Computed values

At the HSE06 level, the Al-H pair (Al_Zr–H_i) in baddeleyite (zirconium oxide) (charge -1, spin 1/2, about C1 symmetry, nucleus: Zr with 7 O at 2.07 to 2.32 Å, 3.32 Å from the atom with the most spin) (remark: hardly checked against measurements for such a metal; this charge is never the stable one; the orbital term is left out, and may be large; the isotropic part lacks core polarization) shows a ⁹¹Zr anisotropic hyperfine coupling constant b (A∥ = a + 2b) of -2.24 MHz.
According to HSE06, the Si-O pair (Si_Hf–O_i) in HfZrO4 (hafnium zirconate) (space group Pc, No. 7) (polar orthorhombic phase, Hf and Zr in alternate (001) planes, charge -1, spin 1/2, about C1 symmetry, nucleus: Zr with 8 O at 2.10 to 2.39 Å, 2.14 Å from the atom with the most spin) (remark: this charge is never the stable one; the isotropic part lacks core polarization) has a ⁹¹Zr anisotropic hyperfine coupling constant b (A∥ = a + 2b) of -0.44 MHz.